Simulation summary

| Crystal | System | Theory | Remark | Result |
|---|---|---|---|---|
| the second intermediate in the aqueous cleavage of the Ge-Ge bond of Ge(OH)3-GeH3 (a cluster model of germanium) by F⁻ | 3 further explicit waters, etchant at 1 mol/L, associative path; at this point: with the bond broken and a new group on the center | B3LYP-D4/C-PCM | - | Ge–Ge distance to the leaving group 4.223 Å; new Ge–F bond length 1.765 Å; angle between the newly formed bond and the leaving-group bond 97 ° |
| intermediate in the aqueous cleavage of the Ge-Ge bond of GeH3-GeH3 (a cluster model of germanium) by HF2⁻ | 3 further explicit waters, etchant at 1 mol/L, direct path with no adduct; at this point: with the bond broken and a new group on the center | B3LYP-D4/C-PCM | - | Ge–Ge distance to the leaving group 3.482 Å; new Ge–F bond length 1.887 Å; angle between the newly formed bond and the leaving-group bond 159 ° |
| second intermediate in the aqueous cleavage of the Ge-Ge bond of Ge(GeH3)2(OH)-GeH3 (a cluster model of germanium) by OH⁻ | 3 further explicit waters, etchant at 1 mol/L, associative path; at this point: with the bond broken and a new group on the center | B3LYP-D4/C-PCM | - | Ge–Ge distance to the leaving group 4.252 Å |
| second intermediate in the aqueous cleavage of the Ge-Ge bond of GeH(GeH3)F-GeH3 (a cluster model of germanium) by F⁻ | 3 further explicit waters, etchant at 1 mol/L, associative path; at this point: with the bond broken and a new group on the center | B3LYP-D4/C-PCM | a structure keeps a stray imaginary mode | Ge–Ge distance to the leaving group 4.643 Å; new Ge–O bond length 2.221 Å; angle between the newly formed bond and the leaving-group bond 42 ° |
| second intermediate in the aqueous cleavage of the Ge-Ge bond of GeH(GeH3)F-GeH3 (a cluster model of germanium) by water | 3 further explicit waters, in pure water, associative path; at this point: with the bond broken and a new group on the center | B3LYP-D4/C-PCM | - | Ge–Ge distance to the leaving group 4.596 Å; new Ge–O bond length 1.809 Å; angle between the newly formed bond and the leaving-group bond 49 ° |
| aqueous Ge(OH)2-Ge on an edge of a ten-atom cage cut from germanium and capped with H, as on a (100) face | before any attack on the bond shown by the dash | B3LYP-D4/C-PCM | - | Ge–Ge distance to the leaving group 2.446 Å |
| first transition state in the aqueous cleavage of the Ge-Ge bond of GeH(SiH3)2-GeH3 (a cluster model of SiGe) by F⁻ | 3 further explicit waters, etchant at 1 mol/L, direct path with no adduct; at this point: Ge-F forms, Ge-O forms and Ge-Ge breaks | B3LYP-D4/C-PCM | - | Ge–Ge distance to the leaving group 3.874 Å; imaginary frequency magnitude 34 cm⁻¹ |
| the transition state in the aqueous cleavage of the Ge-Ge bond of Ge(GeH3)(SiH3)(OH)-GeH3 (a cluster model of SiGe) by water | 3 further explicit waters, in pure water, direct path with no adduct; at this point: Ge-O forms, Ge-Ge breaks and H transfer | B3LYP-D4/C-PCM | - | Ge–Ge distance to the leaving group 3.410 Å; imaginary frequency magnitude 53 cm⁻¹; internuclear distance of the nascent Ge–O bond 1.950 Å; angle between the incoming and leaving groups at the reaction center 71 ° |